Calculated properties

[r²SCAN] SrMg2IrGa (P4/mmm, #123): average volume per atom = 24.3 Å3/atom
[r²SCAN] BaSr6Ca (Pm-3, #200): V_zz at the Ba nucleus = 0.00 ×10²¹ V/m², V_zz at the Sr nucleus = 4.41 ×10²¹ V/m², η of the EFG at Sr = 0.33, modulus of the strontium nuclear quadrupole coupling e²Qq/h = 32.5 MHz, highest pure quadrupole resonance frequency of strontium = 5.38 MHz, V_zz at the Ca nucleus = 0.00 ×10²¹ V/m²
[r2SCAN+rVV10 shifted to the HSE06 gap] InAlSeS2 (Cmc21, #36): refractive index n along [100] at λ = 589 nm = 2.62, real part of the refractive index for E ∥ b at 589 nm = 2.58, refractive index n_c at 589 nm = 2.65
[r2SCAN+U] CaFeO(AsO4) (P212121): c-axis electron effective mass = 44 m_0
[r2SCAN+rVV10] Rb2Y2HfSe6 (C2/m, #12): V_zz at the Rb nucleus = -5.01 ×10²¹ V/m², η of the EFG at Rb = 0.18, modulus of the rubidium nuclear quadrupole coupling e²Qq/h = 16.2 MHz, highest pure quadrupole resonance frequency of rubidium = 8.14 MHz, V_zz at the Y nucleus = 0.99 ×10²¹ V/m², η of the EFG at Y = 0.25
[r²SCAN] UPd5Al2 (I4/mmm): unscreened free-carrier plasma energy ħω_p = 3.46 eV, minimum principal-axis bare plasma energy ħω_p,min = 2.68 eV, lowest plasmon energy = 12.39 eV, solar absorptivity of the opaque material = 47 %, visible light transmittance of a 10 nm film = 26 %, hyperbolic window width = 0.00 eV
[r²SCAN] BaCuGe (P213, #198): lightness in the CIE L*a*b* color space = 75, a* = -3, colour coordinate b* = 0.00, CIELAB chroma C* = 3
[r2SCAN+U] Ba2PaPuO6 (P21/c): maximum spin moment within an atomic sphere = 4.38 μB, splitting between spin-up and spin-down bands averaged over the top 1 eV of filled states = 0.003 eV, average spin splitting in the lowest 1 eV of unoccupied states = 0.008 eV
[r²SCAN] LaScPd2Ge2 (P-3m1): nearest-neighbour bond length d(Pd–Ge) = 2.55 angstrom, nearest-neighbour bond length d(Sc–Pd) = 2.84 angstrom, nearest-neighbour bond length d(La–Ge) = 3.25 angstrom
[r²SCAN] YAu4Zn3 (R-3m, #166): C_abs/V of a small sphere in water (400–700 nm) = 19 μm²/μm³, C_abs/V of a small sphere in water (700–1350 nm) = 2.8 μm²/μm³
[r²SCAN] Ba2As2O7 (P-1, #2): average volume per atom = 16.6 Å3/atom
[HSE] ScAlTe3 (Ama2): calculated band gap = 1.37 eV
[r²SCAN] Zr3As2P (Immm, #71): V_zz at the As nucleus = -3.16 ×10²¹ V/m², η of the EFG at As = 0.02, modulus of the arsenic nuclear quadrupole coupling e²Qq/h = 23.7 MHz, highest pure quadrupole resonance frequency of arsenic = 11.9 MHz, V_zz at the P nucleus = 1.78 ×10²¹ V/m², η of the EFG at P = 0.22
[r²SCAN] Na2SnGe2O6(OH)2 (P-1, #2), 119Sn Mössbauer effect: mean isomer shift δ with respect to CaSnO3 or SnO2 = 0.02 mm/s
[r²SCAN] Co7Ga3 (C2/m, #12): nearest-neighbour bond length d(Co–Ga) = 2.42 angstrom, minimum Co–Co interatomic distance = 2.43 angstrom
[r²SCAN] Ta4W3Pt (Pmmm): C_abs/V of a small sphere in water (400–700 nm) = 13 μm²/μm³, C_abs/V of a small sphere in water (700–1350 nm) = 3.2 μm²/μm³